Simulation summary

gaseous TeH(NMe2), name: (dimethylamido)hydridotellurium by r2SCAN-D4//ωB97X-D3(BJ) (remark: not checked against measurements; the ion is at best metastable) → adiabatic IE 7.28 eV
gaseous CrF5, name: chromium pentafluoride by CCSD(T)//ωB97X-D3(BJ) (remark: not checked against measurements; a ground state's spin is unsure; this method's vertical and adiabatic electronic energies are in an impossible order, so at least one is poor) → adiabatic ionisation potential (AIP) for forming the cation as weakly bound fragments 13.06 eV
gaseous WCl5(NEt2), name: pentachloro(diethylamido)tungsten by ωB97M-V//ωB97X-D3(BJ) (remark: not checked against measurements; the ion is at best metastable) → adiabatic IE 8.61 eV
gaseous La(iPrCp), name: (isopropylcyclopentadienyl)lanthanum by CCSD(T)//ωB97X-D3(BJ) (remark: not checked against measurements; a ground state's spin is unsure) → adiabatic ionisation energy to the rearranged cation 4.63 eV
gaseous SbH2(NHtBu), name: (tert-butylamido)dihydridoantimony by CCSD(T)//ωB97X-D3(BJ) (remark: not checked against measurements; the ion is at best metastable) → adiabatic IE 7.86 eV, EA_ad -0.28 eV, first VDE of the corresponding monoanion 0.82 eV
gaseous BMe(CH2Ph), name: (benzyl)(methyl)boron by ωB97M-V//ωB97X-D3(BJ) (remark: not checked against measurements) → adiabatic ionisation energy to the rearranged cation 5.52 eV
gaseous SnMe2(NiPr2), name: (diisopropylamido)dimethyltin by ωB97M-V//ωB97X-D3(BJ) (remark: not checked against measurements) → adiabatic IE 5.81 eV
gaseous Te(NEt2)(OH), name: (diethylamido)(hydroxo)tellurium by r2SCAN-D4//ωB97X-D3(BJ) (remark: not checked against measurements; the ion is at best metastable) → adiabatic IE 7.08 eV
gaseous TiCl3(OEt), name: trichloro(ethoxo)titanium by CCSD(T)//ωB97X-D3(BJ) (remark: not checked against measurements; the ion is at best metastable) → adiabatic IE 10.57 eV
gaseous CoF(iPr-amd), name: (N,N'-diisopropylacetamidinato)fluorocobalt by PBE0-D3(BJ)//ωB97X-D3(BJ) (remark: not checked against measurements; a ground state's spin is unsure) → adiabatic IE 7.42 eV
gaseous Cr(CO)4(CNMe), name: tetracarbonyl(methyl isocyanide)chromium by ωB97M-V//ωB97X-D3(BJ) (remark: not checked against measurements; far from the other functionals; the double hybrid and the other functionals disagree; a ground state's spin is unsure) → adiabatic IE 6.51 eV
gaseous SbCl2(OiPr), name: dichloro(isopropoxo)antimony by r2SCAN-D4//ωB97X-D3(BJ) (remark: not checked against measurements; the ion is at best metastable) → adiabatic IE 9.24 eV
gaseous ScEt(OH), name: ethyl(hydroxo)scandium by ωB97M-V//ωB97X-D3(BJ) (remark: not checked against measurements) → adiabatic IE 5.57 eV
gaseous Te(NHMe)(NEtMe), name: (ethylmethylamido)(methylamido)tellurium by ωB97M-V//ωB97X-D3(BJ) (remark: not checked against measurements; the ion is at best metastable) → adiabatic IE 7.09 eV
gaseous Hf(OMe)3(OMe2), name: (dimethyl ether)trimethoxohafnium by ωB97M-V//ωB97X-D3(BJ) (remark: not checked against measurements) → adiabatic IE 4.02 eV
gaseous GaCl(NMe2), name: chloro(dimethylamido)gallium by ωB97M-V//ωB97X-D3(BJ) (remark: not checked against measurements; the ion is at best metastable) → adiabatic IE 7.21 eV
gaseous MoCl5(hmds), name: (bis(trimethylsilyl)amido)pentachloromolybdenum by PBE0-D3(BJ)//ωB97X-D3(BJ) (remark: not checked against measurements; the ion is at best metastable) → adiabatic ionisation energy to the rearranged cation 7.65 eV
gaseous ScCl2(PMe3), name: dichloro(trimethylphosphine)scandium by ωB97M-V//ωB97X-D3(BJ) (remark: not checked against measurements) → adiabatic IE 5.83 eV